Q: What does B2GP-PLYP-D3(BJ)//ωB97X-D3(BJ) give for the gas-phase ion-pair formation e⁻ + WO2(NMe2)2 → WO2(NMe2)⁻ + NMe2⁺ + e⁻ (remark: not checked against measurements; a ground state's spin is unsure; the ion is taken intact, though it has a lower isomer)?
A: The thermochemical threshold at 0 K is 11.12 eV.